Calculated properties

According to G0W0@ωB97X-D3(BJ)//ωB97X-D3(BJ), gaseous Si(allyl)(OMe)3 (name: (allyl)trimethoxysilane) (remark: not checked against measurements) has an ionisation energy of occupied level 18, counted from the highest, degenerate levels grouped of 22.3 eV, an ionisation energy of occupied level 19, counted from the highest, degenerate levels grouped of 22.8 eV, an ionisation energy of occupied level 20, counted from the highest, degenerate levels grouped of 24.9 eV, an ionisation energy of occupied level 21, counted from the highest, degenerate levels grouped of 30.9 eV and an ionisation energy of occupied level 22, counted from the highest, degenerate levels grouped of 31.7 eV.